DFT results

crystal & symmetry & functional & remark & result & experimental value \\
\hline
RhSbSe & P213 & r²SCAN & - & mass density 8.36 g/cm³; energy above the convex hull of competing phases -126 meV per atom; E_coh per atom 4.14 eV atom⁻¹ & density = 8.56 g/cm³ (pyrite type, 298 K, ordered, X-ray density) \\
Bi4Mg5Ba & P-3m1 & r²SCAN+rVV10 & - & mass density 5.93 g/cm³; energy above the convex hull of competing phases 7 meV per atom; E_coh per atom 2.69 eV atom⁻¹ & - \\
double perovskite OsPr2LiO6 & - & r²SCAN & 4f moments left out & largest atom-resolved magnetic moment 1.34 Bohr magnetons; net magnetization 0.00 T; magnetic energy difference ΔE = E_other − EFM (lowest-energy other order) -21 meV per magnetic atom & - \\
Sn2ZnMgSr & P4/nmm & Ziman's formula (on r²SCAN's electron-phonon coupling, with PBEsol's spin-orbit correction) & - & d ln ρe-ph/dT at T = 300 K (r2SCAN, SOC-corrected where applicable) 0.346 % per K & - \\